First-principles data

Task: estimate the PBE barriers and bonds in kinetic Monte Carlo result for Cu(100) homoepitaxy under +2% strain at 365 K and a deposition rate of 0.02 ML/s.
Answer: log10 of the islands per cm² 12.39 and seed left bare at 1 ML 4.43 %

Q: What does HSE06+D3 give for BiCl3 (space group Cmcm)?
A: The net magnetic moment is 0.00 μB/atom.

Q: What does r2SCAN+rVV10 give for La2ThTe3 (space group Immm)?
A: The density is 7.54 g/cm³, the energy above competing phases is 45 meV/atom, the cohesive energy is 5.34 eV/atom and the states at Fermi level is 0.76 per eV per atom.

Task: estimate the r²SCAN result for CaCu3Li2 (space group P6/mmm).
Answer: density 4.25 g/cm³, energy above competing phases 83 meV/atom, cohesive energy 2.81 eV/atom and states at Fermi level 0.45 per eV per atom

Q: What does r2SCAN+rVV10 give for GaAsO4 (space group I-4)?
A: The net magnetic moment is 0.00 μB/atom.

Q: What does r2SCAN give for the In2PAs/AlSb heterostructure with an anion-first interface and −1% strain in AlSb (remark: positive if it keeps its carrier in the second material)?
A: The valence band offset is 0.329 eV and the conduction band offset is -1.18 eV.

Task: estimate the r2SCAN+rVV10 result for Br2Sr (space group Pnma).
Answer: formation energy -2.41 eV/atom
When Br2Sr (P4/n) is measured, the formation enthalpy is -715.9 kJ/mol (298 K).

Task: estimate the r2SCAN+rVV10 result for AuSbTe (space group C2/c).
Answer: net magnetic moment 0.00 μB/atom

Q: What does r²SCAN give for Ga4NdRh4 (space group P4/nmm)?
A: The density is 9.53 g/cm³, the energy above competing phases is -19 meV/atom and the states at Fermi level is 0.31 per eV per atom.

Q: What does r2SCAN+rVV10 give for Sb2Se2S (space group R-3m)?
A: The volume is 26.2 Å³/atom.

Task: estimate the r2SCAN+rVV10 result for the Te2TlZr(01-12) surface (space group R3m).
Answer: surface energy 0.46 J/m2

Task: estimate the HSE result for Sr3SnSe4 (space group R-3m).
Answer: theoretical band gap 2.07 eV

Task: estimate the HSE result for Na3MoO3N (space group Pmn21).
Answer: theoretical least direct gap 5.15 eV

Task: estimate the r2SCAN+rVV10 result for Li2PdH6 (space group Fm-3m).
Answer: volume 8.1 Å³/atom

Task: estimate the GGA-PBEsol result for Y2Al5C5 (space group P-6m2).
Answer: density 3.90 g/cm³ and states at Fermi level 0.17 per eV per atom

Q: What does GGA-PBE give for Ac3Y (space group Pm-3m)?
A: The volume is 41.7 Å³/atom.

Task: estimate the r²SCAN result for ReRh2Pt (space group P4/mmm).
Answer: net magnetic moment 0.00 μB/atom

Task: estimate the r2SCAN+rVV10 result for the CdI(105) surface (space group I4/mmm) (remark: perhaps lowered by a distortion).
Answer: surface energy 0.16 J/m2

Task: estimate the GGA-PBE result for Ni2ZrSb (space group Fm-3m).
Answer: formation energy -0.42 eV/atom

Task: estimate the r²SCAN result for Au3P2 (space group R-3m).
Answer: density 11.08 g/cm³, energy above competing phases -2 meV/atom, cohesive energy 3.54 eV/atom and states at Fermi level 0.37 per eV per atom

Task: estimate the HSE06+D3 result for Se2Tl2Zn (space group P-4m2).
Answer: volume 25.8 Å³/atom

Task: estimate the r2SCAN+D4 result for Ge3Si2Te5 (space group Cm).
Answer: exfoliation energy 21.5 meV/Å² and exfoliation energy without the dispersion term 10.5 meV/Å²

Task: estimate the B3LYP-D3(BJ) result for SiMeEt(NCC(F)(F)F)2, 150 °C.
Answer: saddle energy on oxide 0.46 eV and reaction energy on oxide -0.75 eV

Q: What does r²SCAN give for As2RhRu (space group Pmn2_1)?
A: The formation energy is -0.45 eV/atom.